Calculated properties

[RPBE] MgAlInS4 (No. 74): energy relative to the composition-weighted average of MgIn2S4 and MgAl2S4 in their Fd-3m forms = 19.38 meV/atom